First-principles data

When RbSb (rubidium antimonide) (P2₁/c, no. 14) is calculated with the study of doping limits (r²SCAN+rVV10, against HSE06's band edges), the p-type doping limit above the VBM is -0.56 eV.
We ran the study of doping limits (r²SCAN, against HSE06's band edges) on ZnMoN₂ (zinc molybdenum nitride) (P6₃/mmc, no. 194) and found that its p-type doping limit above the VBM is -0.22 eV and its n-type dopability limit below the conduction-band minimum (CBM) is 1.06 eV.